Simulation summary

Formula & Space group & Case & Functional & Magnetic moment per atom [Bohr magnetons per atom] \\
\hline
LaNiO2 & P4/mmm & +2.4% uniaxial strain along [001] & LDA+U & 0.23 \\
MnAc$_2$O$_4$ & I4/mmm, tetragonal & - & DFT (r2SCAN) & 0.68 \\
HfFe2Pd9 & P4/mmm & -1% biaxial strain in the (110) plane & HSE12s & 0.77 \\
Mn$_3$B$_4$ & Immm, orthorhombic & under biaxial strain of -0.8% in the (100) plane & DFT (r2SCAN) & 0.94 \\